Computed values

O at the Σ13 (510)[001] symmetric tilt grain boundary in bcc W, most stable site, one solute atom per 0.77 nm² by DFT (r2SCAN) → distance from the O solute to the nearest W atom 1.99 Å, atoms-in-molecules (AIM) charge of the O solute atom -1.27 e, Voronoi atomic volume of segregated O 13.2 Å^3